Simulation summary

FeMn2 in P-3m1 was studied in PBE (remark: doubtful), where its bulk modulus equals 283 GPa.
Within r2SCAN, YScAlN3 in P3m1 is found to have a bulk modulus of 205 GPa.
Within MACE-MPA-0 (machine-learned potential), RuNiAl2 in Pmn2_1 (remark: doubtful: it relaxed to a cell whose proportions differ from the given one's by over 8%) is found to have a bulk modulus of 130 GPa.
Within PBEsol, Sc2GaN3 in Immm is found to have a bulk modulus of 213 GPa.